{"formula": "rhombohedral Zn4TeS3", "sg": "#160", "case": "temperature: 300, grain: 20, mass of: Zn, mass: 32.1", "xc": "Boltzmann equation in r²SCAN+rVV10, with Zn's mass set to 32.1", "orientationally averaged lattice thermal conductivity κ_lat with boundary scattering in 20 nm grains and the mass of one element changed (r²SCAN-BTE, T = 300 K) [W/(m·K)]": 3.73}
{"formula": "LaVN3", "sg": "P1", "case": "temperature: 300, grain: 20, mass of: V, mass: 180.9", "xc": "Boltzmann equation in r²SCAN, with V's mass set to 180.9", "orientationally averaged lattice thermal conductivity κ_lat with boundary scattering in 20 nm grains and the mass of one element changed (r²SCAN-BTE, T = 300 K) [W/(m·K)]": 3.14}
{"formula": "tetragonal BeZnSi2P4", "sg": "#82", "case": "temperature: 300, grain: 20, mass of: Zn, mass: 28.1", "xc": "Boltzmann equation in r²SCAN, with Zn's mass set to 28.1", "orientationally averaged lattice thermal conductivity κ_lat with boundary scattering in 20 nm grains and the mass of one element changed (r²SCAN-BTE, T = 300 K) [W/(m·K)]": 7.81}
{"formula": "cubic Ca6ZrO8", "sg": "#225", "case": "temperature: 300, grain: 20, mass of: O, mass: 79.0", "xc": "Boltzmann equation in r²SCAN, with O's mass set to 79", "orientationally averaged lattice thermal conductivity κ_lat with boundary scattering in 20 nm grains and the mass of one element changed (r²SCAN-BTE, T = 300 K) [W/(m·K)]": 2.48}
{"formula": "MgZn4S5", "sg": "I-4", "case": "temperature: 300, grain: 20, mass of: Mg, mass: 65.4", "xc": "Boltzmann equation in r²SCAN, with Mg's mass set to 65.4", "orientationally averaged lattice thermal conductivity κ_lat with boundary scattering in 20 nm grains and the mass of one element changed (r²SCAN-BTE, T = 300 K) [W/(m·K)]": 3.81}
{"formula": "trigonal Ca4Bi2O9", "sg": "#165", "case": "temperature: 300, grain: 20, mass of: Ca, mass: 24.3", "xc": "Boltzmann equation in r²SCAN, with Ca's mass set to 24.3", "orientationally averaged lattice thermal conductivity κ_lat with boundary scattering in 20 nm grains and the mass of one element changed (r²SCAN-BTE, T = 300 K) [W/(m·K)]": 2.11}
{"formula": "monoclinic Ba3Si2As4", "sg": "#15", "case": "temperature: 300, grain: 20, mass of: Ba, mass: 87.6", "xc": "Boltzmann equation in r²SCAN+rVV10, with Ba's mass set to 87.6", "orientationally averaged lattice thermal conductivity κ_lat with boundary scattering in 20 nm grains and the mass of one element changed (r²SCAN-BTE, T = 300 K) [W/(m·K)]": 1.01}
{"formula": "rhombohedral Ag2Ta4O11", "sg": "#167", "case": "temperature: 300, grain: 20, mass of: Ag, mass: 4.0", "xc": "Boltzmann equation in r²SCAN, with Ag's mass set to 4", "orientationally averaged lattice thermal conductivity κ_lat with boundary scattering in 20 nm grains and the mass of one element changed (r²SCAN-BTE, T = 300 K) [W/(m·K)]": 1.49}